Calculated properties

Calculations on a Se vacancy (V_Se) in InAsSe3 [Cmc21] (Wyckoff position 4a (0, 0.08, 0.34)) with DD-RSH-CAM (remark: further charges may be stable) yield a transition level above valence band (+2/0) of 1.02 eV, a transition level below conduction band (+2/0) of 0.23 eV, a transition level above valence band (0/-2) of 1.12 eV and a transition level below conduction band (0/-2) of 0.13 eV.